Simulation summary

* BiInSb4Te9, sheet: PBEsol (remark: doubtful) electron affinity 4.6 eV
* Sb2Te3, free-standing 2D crystal: HSE03 electron affinity 4.2 eV
* LiGaSSe, sheet, on the lattice of InGaSSe: PBE+D4 (remark: doubtful) electron affinity 3.2 eV
* Bi2Sb2SeS3Te2, free-standing 2D crystal: PBE (remark: doubtful) electron affinity 4.8 eV